Calculated properties

Q: What does HSE06 give for antimony-site germanium (site 2 of 2) in Sb6ScY5 (C2/m, No. 12) (1 in 18)?
A: The energy of substitution is 1.3 eV.

Q: What does TASK give for tungsten-site ruthenium in 2H-Te2W (25% Ru) (remark: doubtful: the moment doesn't fit the electron count, so bands are partly filled on this k-mesh)?
A: The computed ε(lowest unoccupied) − ε(highest occupied) is 0.000 eV.

Task: estimate the TASK result for Cr3FeMn2O8 (R-3m, No. 166).
Answer: maximum local spin moment 4.468 μ_B

Task: estimate the PET-OMAD-S (machine-learned potential) result for a (010)-oriented Mo3Ta3W2 surface (Immm, No. 71) (6.7 Å film).
Answer: surface formation energy 3.1 J/m2

Q: What does HSE06 give for a neutral native indium interstitial in F6InMoZn (P312, No. 149) (27-atom cell) (remark: doubtful: the k-mesh, or the interpolation on it, may be too coarse)?
A: The computed ε(lowest unoccupied) − ε(highest occupied) is 0.000 eV.

Task: estimate the r2SCAN result for titanium-site tin (site 4 of 4) in HfN4Ti5Zr2 (Pmm2, No. 25) (1 in 15).
Answer: unit cell dimension a 3.151 Å, lattice parameter b 7.345 Å, c-axis length 7.229 Å, mean dopant-site bond length (CN = 3) 2.464 Å and volumetric strain based on volume per atom 1.506 %

Q: What does G0W0+BSE give for B20 OsSi?
A: The median optical excitation energy is 3.580 eV.

Task: estimate the TASK result for nickel-site antimony in NiV3 (Pm-3n, No. 223) (25% Sb).
Answer: mean density of states in a window of roughly ±0.4 eV centred on E_F 1.295 states/eV per atom

Task: estimate the PBEsol result for aluminum-site nickel (site 1 of 2) in D022 Al3Nb (1 in 27).
Answer: energy of substitution 1.1 eV

Task: estimate the AM05 result for a (110)-oriented AlAuTi surface (I4mm, No. 107) (4.1 Å film) (remark: doubtful: it includes the strain energy of another functional's geometry).
Answer: surface formation energy 1.7 J/m2

Q: What does PBEsol give for a (001)-oriented BaSe2Zn surface (Pnma, No. 62) (7.6 Å film)?
A: The E_vac − E_CBM is 3.1 eV.

Q: What does PBEsol give for the (101) surface of TaRh (P4/mmm) (9.1 Å film) (remark: doubtful: the cells may differ in a second way, such as a distortion that only some of them made, so their differences needn't come from the stated change)?
A: The work function Φ is 4.8 eV.

Q: What does PBEsol give for germanium-site aluminum (site 3 of 3) in Co7Ge3NiSi (Pm, No. 6) (1 in 6)?
A: The energy of substitution is -0.2 eV.

Task: estimate the PBEsol result for MnFePd3Ni3 (Pmmm).
Answer: mean atomic volume 13 Å3/atom

Q: What does rVV10 give for a 2D form of BrISc (P2_1/m, No. 11) (3 layers)?
A: The cleaving energy is 0.3 J/m2.

Q: What does r2SCAN give for the (101) surface of Zr2Nb2Pd (I4/mmm) (13.1 Å film)?
A: The mean density of states in a window of roughly ±0.2 eV centred on E_F is 0.950 states/eV per atom.

Task: estimate the vdW-DF2 result for TiPtO4 (I41md) (remark: doubtful: it includes the strain energy of another functional's geometry).
Answer: heat of formation -2.0 eV atom⁻¹

Task: estimate the r2SCAN result for iron-site nickel in AlCrFeHf (F-43m, No. 216) (1 in 8) (remark: doubtful).
Answer: unit cell dimension a 6.181 Å, mean dopant-site bond length (CN = 8) 2.678 Å and volumetric strain based on volume per atom 0.383 %

Task: estimate the v2-sregTM result for a (010)-oriented AuGaSe2 surface (Pna2_1, No. 33) (4.3 Å film).
Answer: ionization potential 5.9 eV

Task: estimate the r2SCAN result for a (010)-oriented BiCuSnTe3 surface (P2_1/m, No. 11) (8.5 Å film).
Answer: E_vac − E_CBM 3.9 eV

Task: estimate the PBEsol result for CaLa2PdPt2Sn3 (Amm2, No. 38) (remark: without LO-TO splitting).
Answer: maximum zone-center phonon frequency (no LO-TO splitting) 192 cm-1

Task: estimate the r2SCAN result for AgAl2Ti (I-4m2, No. 119).
Answer: mean atomic volume 16 Å3/atom

Q: What does r2SCAN+D3(BJ) give for copper-site nickel in CuAu-ordered AlCuSe2 (P-4m2, No. 115) (1 in 8)?
A: The total spin moment per cell is 1 μ_B and the maximum local spin moment is 0.656 μ_B.

Task: estimate the r2SCAN result for nitrogen-site carbon (next to 1 Al) in AlAs2Ga2N (P3m1, No. 156) (12.5% C).
Answer: unit cell dimension a 3.740 Å, c-axis length 18.58 Å, mean dopant–nearest-neighbour distance 1.949 Å and volumetric strain based on volume per atom -0.164 %

Task: estimate the PBEsol result for LaAuZn2In (I-4m2) (remark: without LO-TO splitting).
Answer: maximum zone-center phonon frequency (no LO-TO splitting) 226 cm-1

Q: What does HSE06 give for Al4CdP3SbSe (Pm, No. 6)?
A: The crystallographic density D_x is 3.641 g/cm3, the average nearest-neighbour interatomic distance is 2.419 Å, the unit cell dimension a is 6.978 Å, the lattice parameter b is 4.025 Å, the c-axis length is 16.85 Å and the cell angle beta (conventional cell) is 97.87 degrees.

Q: What does HSE06 give for a (110)-oriented MgTiZn2 surface (Fm-3m, No. 225) (8.9 Å film) (remark: doubtful: it includes the strain energy of another functional's geometry)?
A: The surface formation energy is 1.3 J/m2.

Q: What does PBEsol give for Na2Li2TaNb3Te8 (Cm)?
A: The mean atomic volume is 23 Å3/atom.

Task: estimate the r2SCAN+D3(BJ) result for a 2D form of Se6TaZr2 (C2/m, No. 12) (2 layers).
Answer: work function Φ 5.1 eV

Task: estimate the HSE06 result for the (111) surface of Ti3In (Pm-3m) (9.5 Å film).
Answer: work function Φ 4.3 eV

Task: estimate the PBEsol+DMFT result for YFe2AsP (Fmm2).
Answer: largest lasting magnetic moment of any d shell in the paramagnetic regime 0.197 μ_B, maximum instantaneous local moment of a d shell 1.685 μ_B and mass enhancement m*/m 1.287

Q: What does r2SCAN give for yttrium-site lanthanum (next to 2 Pt, 1 S and 3 Se) in PtSSe2Y4 (P2/m, No. 10) (1 in 16)?
A: The unit cell dimension a is 7.118 Å, the lattice parameter b is 3.997 Å, the c-axis length is 7.165 Å, the mean dopant-site bond length (CN = 6) is 2.948 Å and the volumetric strain based on volume per atom is 1.093 %.